Simulation summary

RbIF2 (P63/mmc, #194), on the lattice of CsIF2 | vdW-DF3-opt1 (remark: without LO-TO splitting) | maximum zone-center phonon frequency (no LO-TO splitting): 450 cm^-1
GaPdSrBa (R3m, #160), at 2 GPa | PET-MAD-S 1.6 (machine-learned potential) (remark: without LO-TO splitting) | maximum zone-center phonon frequency (no LO-TO splitting): 185 cm^-1
Sc2CuO (R3m, #160) | GGA-PBEsol (remark: without LO-TO splitting) | maximum zone-center phonon frequency (no LO-TO splitting): 379 cm^-1
CuNi2PdSc4 (R-3m, #166), +0.5% biaxial strain in the (10-10) plane | GGA-PBEsol (remark: without LO-TO splitting) | maximum zone-center phonon frequency (no LO-TO splitting): 257 cm^-1